Compound; Symmetry; Case; Theory; Remark; Result
quartz (O₂Si); P3₂21; substitutional hafnium on the silicon site adjacent to copper in an interstitial position, charge 0, spin 1/2, about C1 symmetry, nucleus: Cu with 2 O at 2.14 to 2.17 Å and 1 Hf at 2.61 Å, part of the defect and with the most spin; DD-PBE0 on HSE06 geometries; "transition-metal guests' couplings missed their lab check; this charge is never the stable one; much of the isotropic part may be the PAW potential's error; the orbital term is left out, and may be large"; isotropic ⁶³Cu hyperfine coupling a 4102 MHz
a (101) superlattice of rutile TiO2 and GeO2; -; 2 and 2 cation planes in turn, stress-free, space group P21/c, the ideal rutile cell's axes, single domain at 0 K and fixed strain; r2SCAN+rVV10 with PBEsol's Born charges and ε∞; "this method missed its lab check; undoped rutile TiO2 comes out much too soft"; "mean static permittivity 31.2; static permittivity normal to the layers 23.5; static permittivity along a 29.7; static permittivity along b 39.2; static permittivity along c 24.6"
the reaction CH3C(O)O* → CH2C(O)O* + H* on Ir(100); -; -; rev-vdW-DF2; -; "C-H distance in the transition state (breaking bond) 1.33 Å; magnitude of the transition state's imaginary frequency (rigid slab) 381 cm-1; net Bader charge on the adsorbate in the transition state -0.62 e; zero-point correction to the forward barrier -0.15 eV"
monoclinic HfO₂; -; substitutional fluorine on the oxygen site adjacent to substitutional yttrium on the hafnium site, charge +1, spin 1/2, on the O site with 3 Hf at a mean 2.08 Å, about C1 symmetry, nucleus: Hf with 7 O at 2.06 to 2.18 Å, 2.13 Å from the atom with the most spin; r2SCAN on HSE06 geometries; -; net spin on the atom (in its Voronoi cell) -0.018 electrons
rock salt Al0.67Sc0.33N with Mg on 8.33% of the cation sites and Si on 8.33% of the cation sites; -; stress-free, one quasi-random Al24Sc16Si4Mg4N48 cell; r2SCAN+rVV10; not checked against measurements; lattice constant a 4.222 Å
Co; Fm3̄m; ledge along [011] on the (100)-oriented surface, unreconstructed, one layer high, from the vicinal (7 -1 1) surface with terraces 8.6 Å wide; DFT-PBEsol; -; "lowering of the step energy by relaxation (per period) 36 meV; number of missing neighbours per period (within 2.94 Å, beyond the terraces') 1; step period 2.45 Å; step height 1.73 Å"
decomposition of adsorbed SiI₃N(CH₃)₂ to adsorbed N(CH₃)₂ and adsorbed SiI₃ on Si/Ti-terminated Ti₅Si₃(0001); -; -; RPBE//rev-vdW-DF2; "not checked against measurements; the program warned about an electronic state"; reaction energy (each species adsorbed separately) -2.22 eV
[Sc(H₂PO₄)₂(H₂O)₄]+ in water; -; "octahedral, singlet, ligand bound by 2 phosphoryl O, protonated at phosphoryl O ×4; ligand, in any protonation state: phosphate"; ωB97M-V/SMD//B3LYP-D4 with 12 explicit outer waters; -; total intrinsic atomic orbital charge on the outer waters 0.64 e